{"formula": "C interstitial near the nitrided SiO2/4H-SiC interface on the polar faces", "case": "0.6 Å into the amorphous SiO2 from interface 2, the C face, (000-1), of 4H-SiC against nitrided SiO2, bonded to 2 C at charge +2, bonded to 1 C + 3 Si at charge -2", "xc": "TASK", "remark": "one site in one model; one charge is only metastable; includes a wider rearrangement of the stack; its rebonding leaves an atom further out short of a bond; the defect moves or rebonds away from this site; not converged with the cell's size; its depth differs with its charge; the same calculation in HSE06 missed its lab check", "transition level above valence band of 4H-SiC (0/-1) [eV]": 4.04}
{"formula": "TaF5* → TaF4* + F* over Al-terminated Al3Ta(110) in the presence of 3.6 CH3CH(CH2)CH3 per nm²", "case": "slab area 1.4 × 10⁻¹⁴ cm² per cell", "xc": "rev-vdW-DF2", "remark": "the layer rearranges into a higher form than its reference, and a lower one may exist", "Ta-F distance in the transition state (breaking bond) [Å]": 2.40, "magnitude of the transition state's imaginary frequency (rigid slab) [cm-1]": 61, "net Bader charge on the adsorbate in the transition state [e]": -1.94, "zero-point correction to the forward barrier [eV]": -0.02}